## reaction SeOBr⁺(g) → SeBr(g) + O⁺(g)
ωB97M-V//ωB97X-D3(BJ) results
remark: not checked against measurements
energy of dissociation at 0 K: 8.12 eV

## reaction MoCl4(OH)⁺(g) → MoCl3(OH)(g) + Cl⁺(g)
ωB97M-V//ωB97X-D3(BJ) results
remark: not checked against measurements
energy of dissociation at 0 K: 5.83 eV